Rh_Si in 4H-silicon carbide (P63mc) (4H polytype, charge 0, spin 1/2, on the hexagonal site of Si, about Cs symmetry, nucleus: Si with 4 C at 1.86 to 1.88 Å, 3.12 Å from the atom with the most spin) was studied in r2SCAN on HSE06 geometries (remark: the isotropic part lacks core polarization), where its isotropic ²⁹Si hyperfine coupling a equals -19.8 MHz and its axial ²⁹Si hyperfine coupling b (A∥ = a + 2b) equals -1.55 MHz.

Pd_Si in zinc-blende Si0.5Ge0.5 (F-43m) (an ordered alloy, charge -1, spin 1/2, about C1 symmetry, nucleus: Si with 4 Ge at 2.40 to 2.41 Å, 3.79 Å from the atom with the most spin) was studied in DD-PBE0 on HSE06 geometries (remark: not the lowest state that a search found; the ground state is unsure; sensitive to the k-mesh; rough, as it's sensitive to the k-mesh; the isotropic part lacks core polarization), where its isotropic ²⁹Si hyperfine coupling a equals -33.0 MHz and its axial ²⁹Si hyperfine coupling b (A∥ = a + 2b) equals -4.05 MHz.

Within DFT-HSE06, Au_Si–Se_Si in Si (silicon) (charge +2, spin 1/2, about Cs symmetry, nucleus: Si with 3 Si at 2.32 to 2.38 Å and 1 Au at 2.43 Å, 4.04 Å from the atom with the most spin, mean of 2 alike) (remark: the isotropic part lacks core polarization) is found to have an isotropic ²⁹Si hyperfine coupling a of -17.3 MHz and an axial ²⁹Si hyperfine coupling b (A∥ = a + 2b) of -9.33 MHz.

F_O–Y_Zr in ZrSiO4 (zirconium orthosilicate) (I41/amd) (charge +1, spin 1/2, about C1 symmetry, nucleus: Si with 4 O at 1.62 to 1.66 Å, 3.03 Å from the atom with the most spin) was studied in DFT-HSE06 (remark: the isotropic part lacks core polarization), where its isotropic ²⁹Si hyperfine coupling a equals 12.4 MHz and its axial ²⁹Si hyperfine coupling b (A∥ = a + 2b) equals -0.54 MHz.

Ga_Si–Mg_Si in alpha-quartz silicon dioxide (P3221) (charge 0, spin 1/2, about C1 symmetry, nucleus: Si with 4 O at 1.56 to 1.64 Å, 3.96 Å from the atom with the most spin) was studied in DFT-HSE06 (remark: the isotropic part lacks core polarization), where its isotropic ²⁹Si hyperfine coupling a equals -0.17 MHz and its axial ²⁹Si hyperfine coupling b (A∥ = a + 2b) equals -0.25 MHz.

Within DFT-HSE06, Al_Si–F_O in Si2N2O (disilicon dinitride oxide) (Cmc21) (charge -1, spin 1/2, about C1 symmetry, nucleus: Si with 3 N at 1.75 to 1.78 Å and 1 F at 1.93 Å, with the most spin) (remark: this charge is never the stable one; the isotropic part lacks core polarization) is found to have an isotropic ²⁹Si hyperfine coupling a of -677 MHz and an axial ²⁹Si hyperfine coupling b (A∥ = a + 2b) of -41.1 MHz.